free pair of neutral potassium and lead atoms, lowest electronic state found, relative to the separated-atom limit
functional: scalar-relativistic r2SCAN
remark: not checked against measurements; lacks spin-orbit coupling, which matters here
interaction energy (1.6 Å apart): 20.99 eV
interaction energy (1.8 Å apart): 10.42 eV
interaction energy (2 Å apart): 5.151 eV
interaction energy (2.2 Å apart): 2.301 eV
interaction energy (2.4 Å apart): 0.499 eV
interaction energy (2.6 Å apart): -0.523 eV

free pair of neutral oxygen and iodine atoms, lowest electronic state found, relative to the separated-atom limit
functional: scalar-relativistic LDA
remark: not checked against measurements
interaction energy (1.1 Å apart): 38.68 eV
interaction energy (1.2 Å apart): 20.64 eV
interaction energy (1.3 Å apart): 9.678 eV
interaction energy (1.4 Å apart): 3.159 eV
interaction energy (1.5 Å apart): -0.603 eV
interaction energy (1.6 Å apart): -2.669 eV

an isolated pair of neutral Mn atoms, lowest electronic state found, relative to the separate atoms
functional: scalar-relativistic MP2
remark: not checked against measurements; far from CCSD(T), as second order isn't enough
interaction energy (1.6 Å apart): -8.684 eV

free pair of neutral strontium and cesium atoms, lowest electronic state found, relative to the separated-atom limit
functional: scalar-relativistic CCSD(T)
remark: not checked against measurements
interaction energy (1 Å apart): 279.8 eV
interaction energy (1.1 Å apart): 196.4 eV
interaction energy (1.2 Å apart): 140.3 eV
interaction energy (1.3 Å apart): 101.0 eV
interaction energy (1.4 Å apart): 73.45 eV
interaction energy (1.5 Å apart): 53.70 eV

free pair of neutral neon and cobalt atoms, lowest electronic state found, relative to the separated-atom limit
functional: scalar-relativistic MP2
remark: not checked against measurements
interaction energy (0.45 Å apart): 730.2 eV
interaction energy (0.5 Å apart): 523.7 eV
interaction energy (0.6 Å apart): 289.6 eV
interaction energy (0.7 Å apart): 173.5 eV
interaction energy (0.8 Å apart): 108.9 eV
interaction energy (0.9 Å apart): 68.54 eV

an isolated pair of neutral Cr and Fe atoms, lowest electronic state found, relative to the separate atoms
functional: scalar-relativistic CCSD(T)
remark: not checked against measurements
interaction energy (0.25 Å apart): 6947.7 eV
interaction energy (0.3 Å apart): 4445.1 eV
interaction energy (0.35 Å apart): 2999.8 eV
interaction energy (0.4 Å apart): 2121.4 eV
interaction energy (0.45 Å apart): 1537.8 eV
interaction energy (0.5 Å apart): 1075.0 eV

free pair of neutral krypton and technetium atoms, lowest electronic state found, relative to the separated-atom limit
functional: scalar-relativistic CCSD(T)
remark: not checked against measurements
interaction energy (0.45 Å apart): 3262.5 eV
interaction energy (0.5 Å apart): 2324.5 eV
interaction energy (0.6 Å apart): 1264.4 eV
interaction energy (0.7 Å apart): 753.0 eV
interaction energy (0.8 Å apart): 472.6 eV
interaction energy (0.9 Å apart): 302.3 eV

free pair of neutral beryllium and iodine atoms, lowest electronic state found, relative to the separated-atom limit
functional: scalar-relativistic Hartree-Fock
remark: not checked against measurements
interaction energy (1 Å apart): 52.73 eV
interaction energy (1.1 Å apart): 36.17 eV
interaction energy (1.2 Å apart): 24.41 eV
interaction energy (1.3 Å apart): 15.93 eV
interaction energy (1.4 Å apart): 9.848 eV
interaction energy (1.5 Å apart): 5.561 eV